Simulation summary

## reaction NiCp(NO)* → Ni(NO)* + (Cp)* on Ni/Si-terminated NiSi(111) precovered with 5.2 Cl per nm², simulation cell of 1.16 nm² in the surface plane
harmonic transition-state theory on optB88-vdW//rev-vdW-DF2 results
remark: the same calculation in rev-vdW-DF2 missed its lab check on clean surfaces' barriers; the layer rearranges into a higher form than its reference, and a lower one may exist; the saddle has no imaginary mode on a rigid slab; the surface itself rearranges; the search may have missed a lower arrangement of the layer; a lower path may have been missed; DFT didn't follow the whole path; may be too fast, as any rise to the separated fragments isn't counted
log10 of the forward rate constant in s⁻¹ (200 °C): -8.4
log10 of the forward rate constant in s⁻¹ (300 °C): -4.7
log10 of the forward rate constant in s⁻¹ (400 °C): -2.2

## O vacancy near the interface of SiO2 with the polar basal-plane faces of 4H-SiC, model 3, 0.7 Å into the amorphous SiO2 from interface 1, the Si face, (0001), of 4H-SiC against SiO2, total charge 0, reaction: among the atoms of Si-Si + H2, a step that breaks H-H and forms Si-H and Si-H
r2SCAN + harmonic transition-state theory results
remark: one path at one site in one model; a more direct path may be much lower; only H's modes are counted; no tunnelling; not checked against measurements
kinetic isotope effect on the forward rate, hydrogen over deuterium (at 125 °C): 1.8
kinetic isotope effect on the forward rate, hydrogen over deuterium (at 400 °C): 1.9
kinetic isotope effect on the reverse rate, hydrogen over deuterium (at 125 °C): 2.6
kinetic isotope effect on the reverse rate, hydrogen over deuterium (at 400 °C): 1.9

## sapphire (aluminum(III) oxide), Ir_Al center, charge -3, spin 1/2, about C1 symmetry, nucleus: Ir with 3 O at 1.98 to 2.25 Å, part of the defect and with the most spin
PBEsol on HSE06 geometries results
remark: transition-metal guests' couplings missed their lab check; this charge is never the stable one; the orbital term is left out, and may be large; the isotropic part lacks core polarization
axial ¹⁹³Ir hyperfine coupling b (A∥ = a + 2b): -15.7 MHz

## Rh(CH2CHCH) on the Al-precovered (11.9 atoms nm⁻²), Al/Rh-terminated RhAl(110) surface, simulation cell of 1.01 nm² in the surface plane
r2SCAN+rVV10//rev-vdW-DF2 results
remark: the same calculation in rev-vdW-DF2 missed its lab check on clean surfaces
formation energy (against Rh(s), CH4(g) and H2(g)): 1.17 eV

## antipolar Pbca Hf0.5Zr0.5O2 co-doped with 6.25% Sc on the cation sublattice and 3.12% H on the anion sublattice, stress-free, Hf15Zr15Sc2O62H2 SQS supercell, one configuration
r2SCAN meta-GGA results
remark: not checked against measurements
shortest edge of the pseudocubic cell: 5.023 Å
middle edge of the pseudocubic cell: 5.083 Å
longest edge of the pseudocubic cell: 5.240 Å

## Ru/Pd(111) (single adatom, B step, triangular microfacet)
r2SCAN+rVV10 results
remark: the adatom is metastable, as it's lower once it enters or rearranges the surface; the slab's magnetism may be an artefact
energy at the step's foot relative to the terrace: -1.086 eV

## gaseous LaH(NEtMe)2, name: bis(ethylmethylamido)hydridolanthanum
ωB97M-V without VV10//ωB97X-D3(BJ) results
remark: not checked against measurements
mean static electronic polarizability: 22.7 Å³

## diamond-cubic Ge (Fd-3m), interstitial Fe, at the measured lattice, charge +1, spin 3/2, about C3v symmetry, nucleus: Ge with 4 Ge at 2.44 to 2.45 Å, 4.75 Å from the atom with the most spin, mean of 3 alike
HSE06 hybrid DFT results
remark: the isotropic part lacks core polarization
principal ⁷³Ge hyperfine value (smallest in size): -1.32 MHz
principal ⁷³Ge hyperfine value (middle in size): -1.33 MHz
principal ⁷³Ge hyperfine value (largest in size): -1.73 MHz

## amorphous ZrF4, reaction Zr(OCH3)* + 3 F* → Zr vacancy + ZrF3(OCH3)(g) at a top Zr atom (originally bonded to 6 F), 1.39 nm² cell
r2SCAN+rVV10 results
remark: not checked against measurements; one site of one small amorphous model
desorption energy of the etch product: 3.32 eV

## low-density a-InGaZnO4 (ρ = 5.53 g/cm³), O atom (bonded to 2 In and 1 Ga; 2.78 Å from the defect) at an O vacancy with one H 3.2 Å away (charge -1; as H on metal; the missing O was bonded to 3 In and 1 Ga; the metals nearest to the vacant site are Zn at 1.4 Å, In at 1.8 Å, In at 2.3 Å, Ga at 3.0 Å and Ga at 3.5 Å)
r2SCAN meta-GGA results
remark: not checked against measurements; a learned potential made the glass; metals trap two of the electrons, and in HSE06 such forms are almost never as stable as charge +1; includes a lasting rearrangement of the glass; without the cell's charged background, about 0.2 eV higher per unit of positive charge; with the core hole its sign may differ
initial-state O 1s binding-energy shift (relative to its element's mean in the defect-free film): -0.16 eV
initial-state O 1s binding-energy shift (relative to the same atom without the defect): 0.07 eV

## indium gallium oxide (amorphous, 3 In per 1 Ga), O atom (neighbours In at 2.08 Å (which has 6 O), In at 2.09 Å (6 O), In at 2.19 Å (6 O); 2.63 Å from the defect) at interstitial H (charge -1; as H on metal; nearest metals In at 1.8 Å, Ga at 2.1 Å, In at 2.7 Å, In at 2.9 Å and In at 3.3 Å)
r2SCAN ΔSCF results
remark: not checked against measurements; a learned potential made the glass; usually not the lowest form at this charge; without the cell's charged background, about 0.2 eV higher per unit of positive charge
core-level O 1s binding-energy shift (relative to its element's mean in the defect-free film): -0.92 eV

## orthorhombic Hf0.5Zr0.5O2(100) on amorphous SiO2, O atom (bonded to 1 Si at 1.62 Å, 1 Hf at 2.14 Å and 1 Zr at 2.22 Å; 2.6 Å from the defect's centre; at the interface) at an O vacancy with added N (charge -1; 0.3 Å into the orthorhombic Hf0.5Zr0.5O2 from the interface) in a stack
HSE06 ΔSCF results
remark: atoms' shifts narrowly missed their lab check; one small model of the interface; the alloy is an ordered stand-in
core-level O 1s binding-energy shift (relative to the mean line inside the orthorhombic Hf0.5Zr0.5O2 without the defect): 0.12 eV